Calculated properties

LC-ωPBE-D3(BJ)/SMD//B3LYP-D4 predicts that Si-O bond breaking by H3PO4(aq) plus H3O⁺(aq) in SiO2 modeled as a SiF3-OSiH3 cluster (extra explicit H2O: 3, etchant: 1 mol/L, preassociated, mechanism: associative) (remark: this method missed its lab check; no saddle was found, so a constrained structure stands in for it) has a Gibbs energy of the third transition state relative to the separated reactants (Si-O breaks, 25 °C) of 58.7 kJ/mol.
ωB97M-V/SMD//B3LYP-D4 predicts that NH3-mediated hydrolytic cleavage of the silicon–hydrogen bond of Si(SiH3)2(OH)-H (a molecular model of silicon) in water (3 added explicit waters, c(etchant) = 1 mol/L, along the associative path) (remark: this method missed its lab check; in ωB97M-V/SMD it lies below a neighboring minimum, so is no barrier from that side) has a Gibbs energy of the third transition state relative to the separated reactants (H transfer, 25 °C) of 62.4 kJ/mol.
ωB97M-V/C-PCM//B3LYP-D4 gives OH⁻-mediated Si–N bond breaking in the Si(NH2)2(OH)-NHSiH3 cluster model of silicon nitride in water (4 added explicit waters, c(etchant) = 1 mol/L, along the associative path) (remark: this method missed its lab check; in ωB97M-V/SMD it lies below a neighboring minimum, so is no barrier from that side) a Gibbs energy of the third transition state relative to the separated reactants (H transfer, 25 °C) of 49.7 kJ/mol, a Gibbs energy of the fourth transition state relative to the separated reactants (H transfer, 25 °C) of 50.4 kJ/mol and a Gibbs energy of the fifth transition state relative to the separated reactants (H transfer, 25 °C) of 43.8 kJ/mol.
r2SCAN-D4/SMD//B3LYP-D4 predicts that the aqueous cleavage of the Sn-O bond of Sn(OH)3-OGa(OH)2(H2O) (a cluster model of an oxide of In, Ga, Zn or Sn, such as IGZO or ITO) by oxalic acid (3 additional explicit water molecules, 1 M etchant, pathway in which the metal first binds the incoming group) (remark: this method missed its lab check; no saddle was found, so a constrained structure stands in for it; includes the metal's uptake of water; the metal may hold too few waters; forms with a further bridge, which can be much lower, were left out) has a Gibbs energy of the third transition state relative to the separated reactants (Sn-O breaks, 25 °C) of -88.6 kJ/mol.
ωB97M-V/C-PCM//B3LYP-D4 predicts that the Si-Si cleavage reaction between F⁻(aq) and the Si(SiH3)F2-SiH3 cluster model of silicon (associative path, 1 extra explicit water, 1 M etchant) (remark: this method missed its lab check; no saddle was found, so a constrained structure stands in for it; with so few waters the separated reactants lie too high, so the etchant seems too reactive) has a Gibbs energy of the third transition state relative to the separated reactants (Si-O forms and H transfer, 25 °C) of 5.2 kJ/mol.
LC-ωPBE-D3(BJ)/SMD//B3LYP-D4 gives Si–O bond cleavage in SiF3-OSi(OH)3 (a cluster model of SiO2) by F⁻ in aqueous solution (6 added explicit waters, c(etchant) = 1 mol/L, along the associative path) (remark: this method missed its lab check; in ωB97M-V/SMD it lies below a neighboring minimum, so is no barrier from that side) a Gibbs energy of the third transition state relative to the separated reactants (H transfer, 25 °C) of -29.9 kJ/mol and a Gibbs energy of the fourth transition state relative to the separated reactants (H transfer, 25 °C) of -27.5 kJ/mol.
LC-ωPBE-D3(BJ)/SMD//B3LYP-D4 predicts that the F⁻-mediated scission of Si-N in Si(NH2)2-NH of ring Si(NH2)2NH(SiH2NH)3 (cluster model for silicon nitride) in water (3 added explicit waters, c(etchant) = 1 mol/L, along the associative path) (remark: this method missed its lab check) has a Gibbs energy of the third transition state relative to the separated reactants (Si-N breaks, 25 °C) of 92.6 kJ/mol and a Gibbs energy of the product complex relative to the separated reactants (25 °C) of 17.3 kJ/mol.
LC-ωPBE-D3(BJ)/SMD//B3LYP-D4 gives the aqueous-phase oxidation of Ge(SiH3)(OH)2-SiH3 (a model cluster for SiGe) with H2O2 at the Ge-Si bond (1 M etchant, +6 explicit H2O, multi-step oxidation) (remark: this method missed its lab check; no saddle was found, so a constrained structure stands in for it) a Gibbs energy of the third transition state relative to the separated reactants (Ge-Si breaks, 25 °C) of 75.5 kJ/mol.
r2SCAN-D4/SMD//B3LYP-D4 predicts that HF attack on a Ge(OGeH3)2(OH)-OGeH3 cluster representing GeO2 with Ge–O bond rupture in aqueous medium (3 added explicit waters, c(etchant) = 1 mol/L, along the associative path) (remark: this method missed its lab check) has a Gibbs energy of the third transition state relative to the separated reactants (Ge-O breaks, 25 °C) of 27.7 kJ/mol and a Gibbs energy of the product complex relative to the separated reactants (25 °C) of 19.7 kJ/mol.
PBE0-D3(BJ)/SMD//B3LYP-D4 predicts that Al–N bond cleavage in Al(OH)F(H2O)-NHAl(OH)2(H2O) (a cluster model of AlN) by HF2⁻ in aqueous solution (3 additional explicit water molecules, 1 M etchant, pathway in which the metal first binds the incoming group) (remark: this method missed its lab check; no saddle was found, so a constrained structure stands in for it; includes the metal's uptake of water; the metal may hold too few waters; forms with a further bridge, which can be much lower, were left out) has a Gibbs energy of the third transition state relative to the separated reactants (Al-N breaks, 25 °C) of -17.9 kJ/mol.
LC-ωPBE-D3(BJ)/SMD//B3LYP-D4 predicts that F⁻-assisted Ge–Si bond oxidation by H2O2 in water for the GeH3-SiH3 cluster model of SiGe (microsolvated by 3 additional waters, 1 M etchant with its components preassociated, oxidation via a stepwise route) (remark: this method missed its lab check; no saddle was found, so a constrained structure stands in for it; in ωB97M-V/SMD it lies below a neighboring minimum, so is no barrier from that side) has a Gibbs energy of the third transition state relative to the separated reactants (Si-O forms, 25 °C) of 75.4 kJ/mol.
PBE0-D3(BJ)/SMD//B3LYP-D4 predicts that the aqueous cleavage of the Ta-N bond of TaO(OH)2-NHTaO(OH)2 (a cluster model of the oxidised surface of a nitride of Ta) by HO2⁻ (keeping its O-O bond) (3 further explicit waters, etchant at 1 mol/L, a path on which the metal first binds the new group) (remark: this method missed its lab check; in ωB97M-V/SMD it lies below a neighboring minimum, so is no barrier from that side; includes the metal's uptake of water; the metal may hold too few waters; forms with a further bridge, which can be much lower, were left out) has a Gibbs energy of the third transition state relative to the separated reactants (H transfer, 25 °C) of -164.0 kJ/mol.